1. a-Al<sub>2</sub>O<sub>3</sub> with a surface OH coverage of 7.2 per nm², tetrakis(dimethylamido)hafnium adsorbed on a full inhibitor layer of aniline (bound by aniline + OH* → C6H6N* + H2O; 4.5 per nm²), 1.11 nm² cell: transition-state theory on ωB97M-V//r2SCAN+rVV10 (remark: not checked against measurements; one patch of a glass that a learned potential made; the slab has a lower form; with estimated vibrations) log10 k<sub>des</sub> (k<sub>des</sub> in s⁻¹) for desorption of the intact molecule at 150 °C 10.6, log10 k<sub>des</sub> (k<sub>des</sub> in s⁻¹) for desorption of the intact molecule at 250 °C 12.3
2. elemental silicon-I, F substitutional (FSi), in the growth that favours it most, with chemical potentials relative to the elements of -4.24 eV for F and 0 eV for Si: r2SCAN with HSE06 band edges (remark: not checked against measurements) charge-state +1 formation energy (E<sub>F</sub> at the VB maximum) 3.58 eV, charge-state 0 formation energy (E<sub>F</sub> at the VB maximum) 4.07 eV, charge-state -1 formation energy (E<sub>F</sub> at the VB maximum) 5.08 eV, charge-state -2 formation energy (E<sub>F</sub> at the VB maximum) 6.52 eV, formation energy ΔE<sub>f</sub> with the Fermi level at the center of the bandgap 4.07 eV